We ran transition-state theory on ωB97M-V//r2SCAN+rVV10 on the reaction [C4H10O2Si]H* + Hf(NMe2)4 → [C4H10O2Si]Hf(NMe2)3* + HNMe2 (Hf(NMe2)4 = tetrakis(dimethylamido)hafnium) at a full inhibitor layer of butyltrihydroxysilane (bound by Si(nBu)(OH)3 + H* → SiC4H11O2* + H2O; 2.8 per nm²) on amorphous SiO2 surface with an OH density of 4.1 nm⁻² (10 Pa gas pressure, 1.45 nm² cell) (remark: not checked against measurements; an upper limit; one patch of a glass that a learned potential made; the slab has a lower form; with estimated vibrations) and found that its log₁₀ of the net reaction rate per surface site (s⁻¹) at 150 °C, side reactions ignored is 4.1, its log₁₀ of the net reaction rate per surface site (s⁻¹) at 250 °C, side reactions ignored is 4.1 and its log₁₀ of the net reaction rate per surface site (s⁻¹) at 350 °C, side reactions ignored is 4.0. When the reaction [C4H9S]* + HfCl4 → Cl* + [C4H9S]HfCl3 at a full inhibitor layer of butanethiol (bound by BuSH + OH* → C4H9S* + H2O; 4.1 per nm²) on amorphous MoO3 with 4.1 OH per nm² (a model of molybdenum's native oxide) (1.46 nm² cell, gas at 10 Pa) is calculated with transition-state theory on r2SCAN+rVV10 (remark: not checked against measurements; from a constrained structure, not a true saddle; one patch of a glass that a learned potential made; the products lie above the transition state; the separated products may be too high; with estimated vibrations), the log₁₀ of the net reaction rate per surface site (s⁻¹) at 150 °C, side reactions ignored is -8.5, the log₁₀ of the net reaction rate per surface site (s⁻¹) at 250 °C, side reactions ignored is -7.0 and the log₁₀ of the net reaction rate per surface site (s⁻¹) at 350 °C, side reactions ignored is -6.0.